DFT results

## Lu2AlSn3O6 (space group C2/m), on the lattice of Lu2ScSn3O6
MACE-MPA-0 (machine-learned potential) results
lowest optical phonon at the zone centre (negative if imaginary): 43.43 cm⁻¹

## Ga5AlP3Sb3 (space group P3m1)
DFT (PBEsol) results
lowest optical phonon at the zone centre (negative if imaginary): 32.66 cm⁻¹
mean lattice thermal conductivity at 300 K: 13.29 W/(m K)
lattice thermal conductivity across the c axis at 300 K: 16.45 W/(m K)
mean lattice thermal conductivity at 300 K with a single isotope of each element: 13.50 W/(m K)

## tetragonal CaBa2SbBr2Cl (space group P4/mmm, tetragonal)
r2SCAN meta-GGA results
lowest optical phonon at the zone centre (negative if imaginary): -59.99 cm⁻¹

## tetragonal ordered Mg0.5Hg0.5C2N2S2 (space group I-4, tetragonal)
r2SCAN meta-GGA results
lowest optical phonon at the zone centre (negative if imaginary): 34.36 cm⁻¹
mean electronic relative permittivity: 3.245
long-wavelength refractive index (mean over directions): 1.801
birefringence (extraordinary less ordinary index): -0.168

## monoclinic ScYCa4S6 (space group C2/m, monoclinic)
DFT (PBEsol) results
lowest optical phonon at the zone centre (negative if imaginary): 130.0 cm⁻¹

## ilmenite TiNiO3, -1.5% uniaxial strain along [0001]
DFT (PBEsol) results
remark: not the ground state
lowest optical phonon at the zone centre (negative if imaginary): 197.2 cm⁻¹

## thortveitite-type Sc2Si2O7, +1.2% biaxial strain in the (001) plane
DFT (PBEsol) results
lowest optical phonon at the zone centre (negative if imaginary): 134.9 cm⁻¹
mean electronic relative permittivity: 3.602
long-wavelength refractive index (mean over directions): 1.898
experimental value: unstrained Sc2Si2O7 (thortveitite, C2/m): refractive index 1.756 (single crystal, at 589 nm, least principal value)

## tetragonal AgTaGe2 (space group P4/nmm, tetragonal)
DFT (PBEsol) results
lowest optical phonon at the zone centre (negative if imaginary): 43.97 cm⁻¹
resistivity from phonons at 300 K (in the basal plane): 42.59 μΩ cm
resistivity from phonons at 300 K (along c): 78.57 μΩ cm
electron-phonon coupling constant λ: 0.302
electrons' mean free path at 300 K: 7.676 nm

## hcp Cd, at 6 GPa
PET-OMat-S (machine-learned potential) results
lowest optical phonon at the zone centre (negative if imaginary): 73.53 cm⁻¹

## BaCaF2 (space group R-3m), +0.8% uniaxial strain along [11-20]
SevenNet-l3i5+D3(BJ) (machine-learned potential) results
lowest optical phonon at the zone centre (negative if imaginary): 89.26 cm⁻¹

## In2Al2PSb3 (space group R3m), on the lattice of In2Ga2PSb3
DFT (PBEsol) results
lowest optical phonon at the zone centre (negative if imaginary): 29.95 cm⁻¹

## Pd2B (space group C2/m)
r2SCAN meta-GGA results
lowest optical phonon at the zone centre (negative if imaginary): 97.39 cm⁻¹

## tetragonal Al2InLaN4 (space group I-4, tetragonal)
r2SCAN meta-GGA results
lowest optical phonon at the zone centre (negative if imaginary): 154.8 cm⁻¹

## GeSiC2 (space group P-4m2)
DFT (PBEsol) results
lowest optical phonon at the zone centre (negative if imaginary): 282.2 cm⁻¹
mean electronic relative permittivity: 7.577
mean lattice thermal conductivity at 300 K: 221.3 W/(m K)
lattice thermal conductivity across the c axis at 300 K: 240.3 W/(m K)
lattice thermal conductivity along the c axis at 300 K: 183.4 W/(m K)
mean lattice thermal conductivity at 300 K with a single isotope of each element: 340.6 W/(m K)

## trigonal Ti6O (space group P-31m, trigonal), -1% biaxial strain in the (11-20) plane
DFT (PBEsol) results
lowest optical phonon at the zone centre (negative if imaginary): 145.6 cm⁻¹

## C15 Rh2La (space group Fd-3m, cubic)
MACE-MPA-0 (machine-learned potential) results
lowest optical phonon at the zone centre (negative if imaginary): 76.29 cm⁻¹

## orthorhombic CuNb4 (space group Fmmm, orthorhombic)
r2SCAN meta-GGA results
lowest optical phonon at the zone centre (negative if imaginary): 71.37 cm⁻¹

## Mg4Zn2S4TeSe (space group Cm), +1.5% shear strain between [001] and [010]
HSE06 hybrid DFT results
lowest optical phonon at the zone centre (negative if imaginary): 63.25 cm⁻¹

## rock-salt CsF (space group Fm-3m), -0.8% uniaxial strain along [001]
DFT (PBEsol) results
lowest optical phonon at the zone centre (negative if imaginary): 115.4 cm⁻¹

## trigonal AlGa2N3 (space group P3m1, trigonal)
DFT (PBEsol) results
lowest optical phonon at the zone centre (negative if imaginary): 121.5 cm⁻¹
mean lattice thermal conductivity at 300 K: 128.4 W/(m K)
lattice thermal conductivity across the c axis at 300 K: 145.0 W/(m K)
lattice thermal conductivity along the c axis at 300 K: 95.13 W/(m K)
mean lattice thermal conductivity at 300 K with a single isotope of each element: 142.3 W/(m K)

## tetragonal NbCo2Si2 (space group I4/mmm, tetragonal)
SevenNet-l3i5 (machine-learned potential) results
lowest optical phonon at the zone centre (negative if imaginary): 156.2 cm⁻¹

## L12 Ni3Ge (space group Pm-3m, cubic), +1.6% uniaxial strain along [111], other dimensions held
PET-OMat-S (machine-learned potential) results
lowest optical phonon at the zone centre (negative if imaginary): 153.7 cm⁻¹

## SrGeP2O8 (space group C2/m)
DFT (PBEsol) results
lowest optical phonon at the zone centre (negative if imaginary): 43.14 cm⁻¹

## rhombohedral Ag3Na3Sb2 (space group R-3m, rhombohedral), +2% uniaxial strain along [0001]
MACE-MPA-0 (machine-learned potential) results
lowest optical phonon at the zone centre (negative if imaginary): 43.52 cm⁻¹